At the PBE level, Ga5AlP6 (Cm) (+2.25% shear strain between [001] and [010]) shows an energy relative to the unstrained cell of 1.786 meV/atom and a shear stress of 1.219 GPa.
According to PBEsol, SiO2 (C2221) (remark: doubtful) has a hole mass (harmonic mean over directions) of 2.438 m_e.